First-principles data

* gas-phase dissociative electron attachment e⁻ + Ir(iPr-amd)(C2H4) → Ir(iPr-amd)⁻ (rearranged) + C2H4, iPr-amd: N,N'-diisopropylacetamidinato: ωB97M-V//ωB97X-D3(BJ) (remark: not checked against measurements; includes a large, rough spin-orbit shift; a ground state's spin is unsure) thermochemical threshold energy at 0 K 1.78 eV
* a Si vacancy near the interface of Si4O5N2 on Si(001), 3.3 Å into the Si from interface 2, at a site bonded to 4 Si: HSE06 (remark: one site in one model; includes a wider rearrangement of the stack; the carrier is trapped on other atoms nearby; its rebonding leaves an atom further out short of a bond; not converged with the cell's size; a broken-symmetry spin state; this method missed its lab check) effective correlation energy U (charge +1) 0.54 eV, effective correlation energy U (charge 0) 0.80 eV, effective correlation energy U (charge -1) -0.02 eV
* B diffusion in Rh toward the stepped (211) surface, 1.4 B atoms/nm², from its most stable site 2.15 to 4.3 Å deep to that up to 2.15 Å deep: RPBE + harmonic transition-state theory on rescaled rev-vdW-DF2 geometries and vibrations (remark: not checked against measurements) log10 of the rate constant in s⁻¹ (200 °C) -5.7, log10 of the rate constant in s⁻¹ (300 °C) -2.4, log10 of the rate constant in s⁻¹ (400 °C) -0.1
* Mo((CH3)3CN)2Cl2 adsorbed on Mo(110) precovered with 11.4 H per nm², 1.75 nm² cell: RPBE//rev-vdW-DF2 (remark: the same calculation in rev-vdW-DF2 missed its lab check on clean surfaces; an adsorbed state may be short-lived; it may split as it lands) change in adsorption energy from the clean surface (positive if weaker) 1.44 eV
* uncovered InAs(110), band of the rock of CH3 bonded to Si (the highest in wavenumber of 3 such; 3 modes per cell) at the reacting site after the step SiMe3(NMe2) → SiMe3* + NMe2*, 1.6 nm² cell: PBEsol (remark: not checked against measurements; the product may have lower forms) infrared intensity (per cell, field normal to the surface) 48 km/mol
* polar orthorhombic (Pca21) Hf0.75Zr0.25O2 with Gd on 12.5% of the cation sites and compensating vacancies on 3.12% of the O sites, stress-free, one quasi-random Hf21Zr7Gd4O62 cell: HSE06 (remark: not checked against measurements; 4f levels left out) computed band gap (counting any defect levels) 5.40 eV
* reaction AlI2* + NiCl2* → AlClI2* + NiCl* on the Al-terminated Ni2Al3(10-11) surface: r2SCAN+rVV10//rev-vdW-DF2 (remark: the same calculation in rev-vdW-DF2 missed its lab check; close to its periodic image, so may depend on the cell's size; the barrier may be far too high, as the top wasn't joined to the reactant; no saddle, as the path falls straight to the products) energy of the proposed path's top above the separately adsorbed reactants 0.52 eV
* OOH on Ru(0001) with 1.3 hfac nm⁻² preadsorbed, 1.59 nm² cell, hfac: hexafluoroacetylacetonate: rev-vdW-DF2 net Bader charge on the adsorbate -0.57 e, work function change on adsorption 0.02 eV, highest harmonic wavenumber of the adsorbate 3545 cm-1
* clean monoclinic HfO2(-111) surface, surface Hf atom (bonded to 6 O, and to Cl of the adsorbate; 1.3 Å below the adsorbate-free surface's top heavy atom; one of 2 alike) beside intact adsorbed MoOCl4, coverage 0.76 per nm²: HSE06 ΔSCF on r2SCAN+rVV10 geometries (remark: its lab check passed, but had no case like this; its calibration, in a metal, may not carry over; less sure for a transition metal in a compound) core-level Hf 4f7/2 binding energy (from the vacuum level of the adsorbate-free surface, calibrated to one measured line) 21.62 eV
* OH adsorbed on Ir(111) precovered with 6.8 CN per nm², 1.03 nm² cell: RPBE//rev-vdW-DF2 (remark: the same calculation in rev-vdW-DF2 missed its lab check on clean surfaces; the layer rearranges into a higher form than its reference, and a lower one may exist; the search may have missed a lower arrangement of the layer) formation energy (against H2O(g) and H2(g)) 0.77 eV, change in adsorption energy from the clean surface (positive if weaker) 0.10 eV
* (0001)-oriented wurtzite-type Al0.67Sc0.33N between Ru(0001) electrodes at zero bias, 8 cation planes thick, ordered alloy with zigzag chains of the rarer cation, hcp Ru strained to fit the film, abrupt single-domain model, with 2/3 N added for each outermost cation at its top interface, polarized toward the top interface: RPBE on r2SCAN+rVV10 geometries (remark: not checked against measurements; includes any change in the interface's reconstruction) energy change from the stoichiometric interface (relative to N2 at 0 K, uncorrected) -0.54 eV per N added
* Pt(111) with adsorbed Pt(PF3)2: optB88-vdW//rev-vdW-DF2 (remark: the same calculation in rev-vdW-DF2 missed its lab check; some starts fell apart, so it may be short-lived) formation energy (against Pt(s), HF(g), PH3(g) and H2(g)) -5.63 eV